First-principles data

r²SCAN gives tetragonal ordered Mg0.5Zn0.5P [P4/mmm, No. 123] a density of 3.64 g/cm³, an energy above competing phases of 476 meV/atom, a cohesive energy of 2.55 eV/atom and a states at Fermi level of 0.59 per eV per atom. r²SCAN+rVV10 gives trigonal Mg3ZrN [P3m1, No. 156] a density of 3.23 g/cm³, an energy above competing phases of 85 meV/atom, a cohesive energy of 3.97 eV/atom and a states at Fermi level of 0.25 per eV per atom. r²SCAN+rVV10 gives trigonal MgAs2O6 [P-31m, No. 162] a density of 5.06 g/cm³, an energy above competing phases of -69 meV/atom and a cohesive energy of 4.62 eV/atom. r²SCAN+rVV10 predicts that orthorhombic NaZrNSe [Pmmn, No. 59] has a density of 4.64 g/cm³ and an energy above competing phases of -10 meV/atom. PBEsol predicts that As3P [R3m] has a density of 5.43 g/cm³ and a states at Fermi level of 0.09 per eV per atom. r²SCAN predicts that monoclinic Ba5Ca3Nb9O27 [Cm, No. 8] has a density of 5.52 g/cm³, an energy above competing phases of 73 meV/atom, a cohesive energy of 6.49 eV/atom and a states at Fermi level of 0.04 per eV per atom. r²SCAN gives orthorhombic K3AuGe4 [Pmmn, No. 59] a density of 4.13 g/cm³, an energy above competing phases of -53 meV/atom and a cohesive energy of 3.00 eV/atom. r²SCAN predicts that rhombohedral NaCd4As3 [R-3m, No. 166] has a density of 5.90 g/cm³, an energy above competing phases of -9 meV/atom, a cohesive energy of 2.06 eV/atom and a states at Fermi level of 0.00 per eV per atom. r²SCAN gives LuNi2Ge2 [I4/mmm] a density of 9.43 g/cm³, an energy above competing phases of -31 meV/atom, a cohesive energy of 4.93 eV/atom and a states at Fermi level of 0.59 per eV per atom. optB86b-vdW gives tetragonal Lu2O2ClF [P4/nmm, No. 129] a density of 8.42 g/cm³. r²SCAN predicts that hexagonal Li7B2 [P-6m2, No. 187] has a density of 0.78 g/cm³, an energy above competing phases of 34 meV/atom, a cohesive energy of 2.68 eV/atom and a states at Fermi level of 0.34 per eV per atom. r²SCAN gives tetragonal TiCuAl2 [P4/mmm, No. 123] a density of 4.75 g/cm³, an energy above competing phases of -8 meV/atom, a cohesive energy of 4.35 eV/atom and a states at Fermi level of 0.43 per eV per atom.